DFT results

compound  symmetry  system  method  remark  result
LaP₂  Fm-3m, #225  -  LDA  doubtful: the cell is unstable against strain in DFT  single-crystal elastic constant C11 -16.69 GPa; single-crystal elastic constant C12 103.7 GPa; single-crystal elastic constant C44 25.75 GPa
CdBaNaP  P4/nmm, #129  -  r²SCAN  doubtful: the cell is unstable against strain in DFT  single-crystal elastic constant C11 22.08 GPa; single-crystal elastic constant C12 40.06 GPa; single-crystal elastic constant C13 16.70 GPa; single-crystal elastic constant C33 29.71 GPa; single-crystal elastic constant C44 1.86 GPa
NbLiO₃  R3m, #160  -  MACE-MPA-0 (machine-learned potential)  -  single-crystal elastic constant C11 188.1 GPa; single-crystal elastic constant C12 107.8 GPa; single-crystal elastic constant C13 72.60 GPa; single-crystal elastic constant C33 176.1 GPa; single-crystal elastic constant C44 -3.47 GPa
LuN2  Fm-3m  -  PET-OMat-S (machine-learned potential)  doubtful: the cell is unstable against strain in DFT  single-crystal elastic constant C11 69.46 GPa; single-crystal elastic constant C12 178.9 GPa; single-crystal elastic constant C44 56.15 GPa
MnCuKCl₆  P312, #149  -  GGA-PBEsol  doubtful: the cell is unstable against strain in DFT  single-crystal elastic constant C11 25.35 GPa; single-crystal elastic constant C12 42.04 GPa; single-crystal elastic constant C13 12.01 GPa; single-crystal elastic constant C33 18.45 GPa; single-crystal elastic constant C44 4.27 GPa
Cu₃P  Pm-3m, #221  -  LDA  doubtful: the cell is unstable against strain in DFT  single-crystal elastic constant C11 207.9 GPa; single-crystal elastic constant C12 10.83 GPa; single-crystal elastic constant C44 -6.46 GPa
P₄SiSe₈  F-43m, #216  -  SevenNet-0 (machine-learned potential)  -  single-crystal elastic constant C11 -107.2 GPa; single-crystal elastic constant C12 96.60 GPa; single-crystal elastic constant C44 1.60 GPa
W₂Hf₅  R-3m, #166  -  PET-MAD-S 1.6 (machine-learned potential)  doubtful: the cells may differ in a second way, such as a distortion that only some of them made, so their differences needn't come from the stated change  single-crystal elastic constant C11 171.1 GPa; single-crystal elastic constant C12 108.5 GPa; single-crystal elastic constant C13 82.41 GPa; single-crystal elastic constant C33 202.2 GPa; single-crystal elastic constant C44 19.70 GPa
Cu₆Ti₂B  Fm-3m, #225  -  PET-OMat-S (machine-learned potential)  -  single-crystal elastic constant C11 165.4 GPa; single-crystal elastic constant C12 120.1 GPa; single-crystal elastic constant C44 -98.47 GPa
LaO₂  Fm-3m, #225  -  r²SCAN  doubtful: the cell is unstable against strain in DFT  single-crystal elastic constant C11 112.5 GPa; single-crystal elastic constant C12 126.5 GPa; single-crystal elastic constant C44 50.56 GPa
NpB2Si  R-3m  -  PET-OMat-S (machine-learned potential)  -  single-crystal elastic constant C11 209.9 GPa; single-crystal elastic constant C12 103.5 GPa; single-crystal elastic constant C13 39.25 GPa; single-crystal elastic constant C33 141.2 GPa; single-crystal elastic constant C44 -1.76 GPa
ScGaO₃  R3m, #160  keeping the GaAlO₃ lattice  GGA-PBEsol  -  single-crystal elastic constant C11 349.5 GPa; single-crystal elastic constant C12 342.3 GPa; single-crystal elastic constant C13 259.5 GPa; single-crystal elastic constant C33 480.3 GPa; single-crystal elastic constant C44 -112.2 GPa
Cu5Zn4Tl  P4/mmm  -  PET-OMAD-S (machine-learned potential)  -  single-crystal elastic constant C11 108.7 GPa; single-crystal elastic constant C12 105.7 GPa; single-crystal elastic constant C13 84.73 GPa; single-crystal elastic constant C33 114.5 GPa; single-crystal elastic constant C44 -2.95 GPa
fcc W  -  -  PET-MAD-S 1.6 (machine-learned potential)  doubtful: the cell is unstable against strain in DFT  single-crystal elastic constant C11 159.8 GPa; single-crystal elastic constant C12 275.7 GPa; single-crystal elastic constant C44 -5.76 GPa
Sn3HgS4  P-43m  -  r²SCAN  doubtful: the cell is unstable against strain in DFT  single-crystal elastic constant C11 40.94 GPa; single-crystal elastic constant C12 43.20 GPa; single-crystal elastic constant C44 -79.82 GPa
Pb₂GeSiP₄  I-4, #82  -  PET-OMat-S (machine-learned potential)  -  single-crystal elastic constant C11 109.1 GPa; single-crystal elastic constant C12 58.89 GPa; single-crystal elastic constant C13 39.15 GPa; single-crystal elastic constant C33 39.23 GPa; single-crystal elastic constant C44 16.89 GPa
TaMn4Al3  P4/mmm  -  r²SCAN  doubtful: the cell is unstable against strain in DFT  single-crystal elastic constant C11 -70.06 GPa; single-crystal elastic constant C12 -126.8 GPa; single-crystal elastic constant C13 53.78 GPa; single-crystal elastic constant C33 245.9 GPa; single-crystal elastic constant C44 105.0 GPa
Cu₂ThAs₂  P-3m1, #164  keeping the ThCu₂P₂ lattice  MACE-MPA-0 (machine-learned potential)  -  single-crystal elastic constant C11 199.2 GPa; single-crystal elastic constant C12 105.0 GPa; single-crystal elastic constant C13 112.5 GPa; single-crystal elastic constant C33 232.3 GPa; single-crystal elastic constant C44 -21.62 GPa
AlNiIrNb  P4₂/mmc, #131  -  PET-OMat-S (machine-learned potential)  -  single-crystal elastic constant C11 324.5 GPa; single-crystal elastic constant C12 107.4 GPa; single-crystal elastic constant C13 148.8 GPa; single-crystal elastic constant C33 307.3 GPa; single-crystal elastic constant C44 73.18 GPa
Al₅Pt₂Co₂Rh  P4/mmm, #123  -  GGA-PBEsol  doubtful: two programs disagree under PBEsol  single-crystal elastic constant C11 239.1 GPa
GaHgTe₂  I4/mcm, #140  -  PET-MAD-S 1.6 (machine-learned potential)  -  single-crystal elastic constant C11 14.12 GPa; single-crystal elastic constant C12 42.41 GPa; single-crystal elastic constant C13 20.28 GPa; single-crystal elastic constant C33 67.89 GPa; single-crystal elastic constant C44 -8.83 GPa
Al₅CoTaTi₃  P4mm, #99  -  EAM (force field)  doubtful: it relaxed to a cell whose proportions differ from the given one's by over 8%  single-crystal elastic constant C11 178.7 GPa; single-crystal elastic constant C12 39.50 GPa; single-crystal elastic constant C13 65.64 GPa; single-crystal elastic constant C33 91.11 GPa; single-crystal elastic constant C44 32.75 GPa
Ag₅ZrHf₄  P4/mmm, #123  -  r²SCAN  -  single-crystal elastic constant C11 103.7 GPa; single-crystal elastic constant C12 131.0 GPa; single-crystal elastic constant C13 105.7 GPa; single-crystal elastic constant C33 158.7 GPa; single-crystal elastic constant C44 59.07 GPa
MgK2SiSe4  I-42m  -  PET-OMat-S (machine-learned potential)  doubtful: the cell is unstable against strain in DFT  single-crystal elastic constant C11 29.60 GPa; single-crystal elastic constant C12 26.16 GPa; single-crystal elastic constant C13 18.51 GPa; single-crystal elastic constant C33 60.13 GPa; single-crystal elastic constant C44 -11.53 GPa